Computed values

Formula	Symmetry	Case	Theory	Remark	Result
surface reaction SiH2Cl2(a) → SiHCl2(a) + H(a) on the Si termination of NbSi2(10-12) in the presence of 13.7 preadsorbed Si atoms per nm²	-	1.53 nm² cell	r2SCAN+rVV10//rev-vdW-DF2	not checked against measurements; the surface itself rearranges; the layer has a lower arrangement that the search missed	ΔE_rxn (species adsorbed separately) -1.12 eV
metal-ferroelectric-metal stack of (111)-oriented Pca2_1 Hf0.5Zr0.5O2 and Pt(111) electrodes at zero bias	-	6 cation planes thick, ordered alloy, fcc Pt strained to fit the film, abrupt single-domain model, polarization counted from cubic fluorite, with 1/2 N added for each outermost cation at its top interface, polarized away from the top interface	RPBE on r2SCAN+rVV10 geometries	not checked against measurements; an electrode reconstructed; an electrode reconstructed in the reference capacitor; includes any change in the interface's reconstruction	formation energy with respect to the stoichiometric interface and N2 at 0 K, without corrections 1.25 eV per N added
Al3Ti (titanium trialuminide)	#139	unsupported nanowire of diameter 1.02 nm with its axis along [100], made, D022 structure, 20 atoms per repeat, as Al15Ti5, 300 K, current along the wire	r2SCAN meta-GGA	not checked against measurements; magnetic here, unlike the bulk, perhaps spuriously; functionals differ widely on its moments; a lower magnetic state may have been missed	G_ball 3.41 G₀; conductance per unit cross-section in the ballistic limit 0.323 ×10¹⁵ S/m²; ratio of ballistic conductance per cross-sectional area to that of the bulk 0.587; electrical conductivity normalized to the bulk value for the same constant relaxation time 0.383; ratio of majority-spin to total ballistic conductance 42 %
reaction CH3OH* → CH3* + OH* on Ru(10-15) precovered with 1.2 dmpd per nm²	-	1.69 nm² cell, dmpd: 2,4-dimethylpentadienyl	harmonic transition-state theory on RPBE//rev-vdW-DF2	-	log10 of the forward rate coefficient in s⁻¹ at 200 °C -1.9; log10 of the forward rate coefficient in s⁻¹ at 300 °C 0.8; log10 of the forward rate coefficient in s⁻¹ at 400 °C 2.8; log₁₀(k_−1/s⁻¹), reverse step, per site with θ = 1 for each reacting adsorbate, T = 300 °C -10.8; log10 of the unblocked reaction probability per gas-surface encounter at 300 °C (no blocking by the layer) -13.0
otherwise H-covered Si(001)-2×1	-	band of the Si-H stretch of SiH3 bonded to C (2 modes per cell) at the reacting site after the step Si2H6(g) → SiH3* + SiH3* (at the two atoms of one dimer (bare Si and bare C)), 2.4 nm² cell	GGA-PBEsol	the product may have lower forms	ω_harm (intensity-weighted mean) 2115 cm^-1
Ruddlesden-Popper Sr5Ti4O13 with Sr-site Pb substitution (x = 2/2 per formula unit)	-	lowest arrangement found, stress-free, space group P-1, the ideal Ruddlesden-Popper cell's axes a ≤ b	PBEsol on r2SCAN+rVV10 geometries	not checked against measurements	mean Z*_aa(Sr) 2.53 e; mean strontium dynamical effective charge along the b axis 2.55 e; average Born effective charge of Sr along the c axis 2.59 e; mean Z*_aa(Pb) 3.28 e; mean lead dynamical effective charge along the b axis 3.21 e; average Born effective charge of Pb along the c axis 3.70 e
β-gallia	-	substitutional fluorine impurity at the oxygen site complexed with a missing gallium atom, on the Ga site with 4 O neighbours at a mean 1.84 Å and the O site with 3 Ga neighbours at a mean 1.91 Å, net spin 3 μB at charge +1 and 2 μB at charge 0, in a metastable form at charge 0	r2SCAN meta-GGA	the spin is unsure; this method missed its lab check	donor level (+/0) above E_v 0.32 eV; donor level (+/0) below E_c 2.71 eV
parallel bilayer of CdI2-type ZnI2 in AbC CaB stacking	-	sites lettered from the bottom, anions in capitals	DFT-LDA	not checked against measurements	ΔE_stack vs. AbC AbC 61.35 meV per unit cell; interlayer gap Δz between the interfacial atomic planes 4.109 Å